{"formula": "TlTaOCl4", "sg": "C2", "xc": "r²SCAN+rVV10", "nearest neighbours (Ta–O) [Å]": 1.83, "nearest neighbours (Ta–Cl) [Å]": 2.38, "nearest neighbours (Tl–Cl) [Å]": 3.20}
{"formula": "BaYPt2P2", "sg": "No. 164", "xc": "r2SCAN meta-GGA", "nearest neighbours (Pt–P) [Å]": 2.40, "nearest neighbours (Y–Pt) [Å]": 3.05, "nearest neighbours (Ba–P) [Å]": 3.39}
{"formula": "Ca10Al3Ti4Ta3Si10O50", "sg": "No. 2", "xc": "r2SCAN meta-GGA", "nearest neighbours (Si–O) [Å]": 1.62, "nearest neighbours (Al–O) [Å]": 1.82, "nearest neighbours (Ti–O) [Å]": 1.85, "nearest neighbours (Ta–O) [Å]": 1.90, "nearest neighbours (Ca–O) [Å]": 2.26}
{"formula": "SrAg3Ga3", "sg": "No. 11", "xc": "r2SCAN meta-GGA", "nearest neighbours (Ga–Ga) [Å]": 2.53, "nearest neighbours (Ag–Ga) [Å]": 2.56, "nearest neighbours (Sr–Ga) [Å]": 3.34}
{"formula": "Ba2MnScS5", "sg": "Cmc21", "xc": "r²SCAN+rVV10", "nearest neighbours (Mn–S) [Å]": 2.21, "nearest neighbours (Sc–S) [Å]": 2.43, "nearest neighbours (Ba–S) [Å]": 3.09}
{"formula": "PbZn2(BO3)2", "sg": "Pccn", "xc": "r2SCAN meta-GGA", "nearest neighbours (B–O) [Å]": 1.37, "nearest neighbours (Zn–O) [Å]": 1.94, "nearest neighbours (Pb–O) [Å]": 2.29}
{"formula": "Pd2AuZn6", "sg": "P-62m", "xc": "r2SCAN meta-GGA", "nearest neighbours (Pd–Zn) [Å]": 2.56, "nearest neighbours (Au–Zn) [Å]": 2.67}
{"formula": "NpPuO5", "sg": "No. 15", "xc": "r2SCAN meta-GGA", "nearest neighbours (Np–O) [Å]": 1.86, "nearest neighbours (Pu–O) [Å]": 1.97}
{"formula": "Zr2Fe15Al2", "sg": "No. 166", "xc": "r2SCAN meta-GGA", "nearest neighbours (Fe–Fe) [Å]": 2.41, "nearest neighbours (Fe–Al) [Å]": 2.55, "nearest neighbours (Zr–Fe) [Å]": 2.93}
{"formula": "Y2Au5Si3", "sg": "No. 36", "xc": "r2SCAN meta-GGA", "nearest neighbours (Au–Si) [Å]": 2.43, "nearest neighbours (Y–Si) [Å]": 3.00}
{"formula": "Sr2CdZrS5", "sg": "No. 36", "xc": "r2SCAN meta-GGA", "nearest neighbours (Cd–S) [Å]": 2.43, "nearest neighbours (Zr–S) [Å]": 2.50, "nearest neighbours (Sr–S) [Å]": 2.94}
{"formula": "Cs2SrU3S8", "sg": "No. 160", "xc": "r²SCAN+rVV10", "nearest neighbours (U–S) [Å]": 2.70, "nearest neighbours (Sr–S) [Å]": 2.89, "nearest neighbours (Cs–S) [Å]": 3.30}
{"formula": "MgTi3Pt4", "sg": "No. 51", "xc": "r2SCAN meta-GGA", "nearest neighbours (Ti–Pt) [Å]": 2.74, "nearest neighbours (Mg–Pt) [Å]": 2.75}
{"formula": "Rh2Pd2SbAs", "sg": "No. 99", "xc": "r2SCAN meta-GGA", "nearest neighbours (Rh–As) [Å]": 2.44, "nearest neighbours (Pd–As) [Å]": 2.45, "nearest neighbours (Pd–Sb) [Å]": 2.54}
{"formula": "SrCo(SO4)2", "sg": "No. 148", "xc": "r²SCAN+U", "nearest neighbours (S–O) [Å]": 1.48, "nearest neighbours (Co–O) [Å]": 2.10, "nearest neighbours (Sr–O) [Å]": 2.79}
{"formula": "K2TlNpBr6", "sg": "P21/c", "xc": "r²SCAN+U", "nearest neighbours (Np–Br) [Å]": 2.90, "nearest neighbours (Tl–Br) [Å]": 3.26, "nearest neighbours (K–Br) [Å]": 3.29}